Computed values

Cu3Ni4Co (space group P1) by PBEsol → V/N 10.7 A^3/atom
PdTaTe2 (space group P21/c), two-dimensional crystal, 2-layer by rVV10 → cleaving energy 0.50 J m⁻²
Ga6InAs7 (space group R3m), neutral V_Ga (site 4 of 6), 42-site supercell by r²SCAN → mean radial displacement of the defect's first coordination shell (positive outward) -0.157 Å, maximum atomic displacement in the host lattice 0.215 Å
Cu3Pd(10-10) surface (space group P63/mmc), film thickness 9.0 Å by WC → DOS near EF (about ±0.2 eV) 0.298 states/eV per atom
CoIrV2Ge2 (space group Pm), Ni_Ir (site 3 of 4), substituted fraction x = 1/8 by vdW-DF2 (remark: doubtful: it includes the strain energy of another functional's geometry) → ΔE_sub 0.83 eV
Mg3Y2SiGe (space group P-1) by HSE06 → DOS near EF (about ±0.4 eV) 0.400 states/eV per atom
Ga3Co4Ge(110) surface (space group P4/mmm), film thickness 6.0 Å by HSE06 → magnetization M 0.75 Bohr magnetons per atom
Al9Fe2Ba (space group P6/mmm) by optB88-vdW → DOS near EF (about ±0.4 eV) 0.587 states/eV per atom
Al4GaP4As(100) surface (space group Imm2), film thickness 5.8 Å by TASK → E_vac − E_CBM 4.72 eV
V2Ni2O7 (space group C2/m), N_O (2-fold site), substituted fraction x = 1/21 by r2SCAN+rVV10 → total magnetic moment per cell 11 μ_B, maximum spin magnetic moment on a single atom 1.653 μ_B
AgScTe2(001) surface (space group P-421m), film thickness 4.6 Å by PBEsol → ionization potential (IP) 5.73 eV
SnLu2Cl2 (space group P-3m1), two-dimensional crystal, 2-layer by HSE06+D3(BJ) → WF 3.39 eV
GaBN2(11-20) surface (space group P3m1), film thickness 7.2 Å by r²SCAN → calculated Eg (direct) 2.402 eV
PbTiO3 (space group C2/m), (010) surface, 7.6 Å film by r²SCAN → ionization potential (IP) 5.31 eV [observed: PbTiO3 (P4mm): ionisation energy = 6.9 eV (valence band maximum relative to vacuum)]
Ni5ZrAs (space group P4/mmm), Sn_As, substituted fraction x = 1/4 by r2SCAN+SOC → ΔE_sub 1.24 eV
Al4GaN5 (space group I4/m) by PET-OMat-S (machine-learned potential) (remark: without LO-TO splitting) → highest optical phonon frequency at Γ 676 1/cm
β-SrSi2 (space group I41/amd), Zr_Sr, substituted fraction x = 1/10 by HISS → DOS near EF (about ±0.4 eV) 0.230 states/eV per atom
Ni5PtFe6 (space group Cmmm), neutral V_Fe (next to 4 Fe, 6 Ni and 2 Pt), 36-site supercell by HSE06 (remark: doubtful: the cells may be in different spin or electronic states, so their differences needn't come from the stated change) → DOS near EF (about ±0.4 eV) 0.316 states/eV per atom, near-EF spin polarization -35.07 %, total magnetic moment per cell 65.85 μ_B, maximum spin magnetic moment on a single atom 3.426 μ_B
TaCo5Al4 (space group P4/mmm), (101) surface, 8.2 Å film by optB86b-vdW → DOS near EF (about ±0.2 eV) 0.867 states/eV per atom, near-EF spin polarization -14.91 %, maximum spin magnetic moment on a single atom 1.424 μ_B
SnMnSb2O8(010) surface (space group Cmmm), film thickness 10.2 Å by PET-OMat-S (machine-learned potential) (remark: not the ground state) → surface formation energy 0.49 J m⁻²
SnAu2Ba2(100) surface (space group Immm), film thickness 4.8 Å by r²SCAN → ionization potential (IP) 2.58 eV
AlNi9Hf2 (space group P4/mmm), Fe_Ni (site 3 of 4), substituted fraction x = 1/36 by PBEsol → cell parameter a 3.649 Å, length of lattice vector c 10.76 Å, mean dopant-site bond length (CN = 12) 2.598 Å, volumetric strain based on volume per atom 0.196 %
Ca2VO3 (space group C2/m), neutral O vacancy (next to 3 Ca and 3 V), 48-atom cell by optB88-vdW → total magnetic moment per cell 0.000 μ_B, maximum spin magnetic moment on a single atom 2.428 μ_B
CoPS(100) surface (space group P21/c), film thickness 10.7 Å by HISS → ionization potential (IP) 5.83 eV
YPdAs, (100) film, about 14 Å thick (on the ordered crystal's own axes) by HSEsol → WF 2.41 eV
FePdOTe (space group P4/nmm) by PBEsol → DOS near EF (about ±0.2 eV) 0.726 states/eV per atom, near-EF spin polarization -35.17 %, maximum spin magnetic moment on a single atom 2.766 μ_B
Ni2LaSbN (space group Cmcm) by BLYP → DOS near EF (about ±0.2 eV) 0.816 states/eV per atom
Cu2Au3Zr3 (space group P-62m) by PBEsol → ΔHf -0.42 eV atom⁻¹
Mo8WTa3(001) surface (space group Immm), film thickness 9.5 Å by SCAN+rVV10 (remark: doubtful: it includes the strain energy of another functional's geometry) → surface formation energy 3.91 J m⁻²
KNaAuAsO4 (space group I-4) by SCAN → electron effective mass 0.45 m0
Zn4Au3Ba2Ge (space group P-4m2) by LDA → DOS near EF (about ±0.4 eV) 0.476 states/eV per atom
TaSe2H (space group R3m), neutral V_Se (site 2 of 2), 28-atom supercell, referenced to the pure elements by PET-OMat-S (machine-learned potential) (remark: doubtful: it includes the strain energy of another functional's geometry) → formation energy E_f 2.38 eV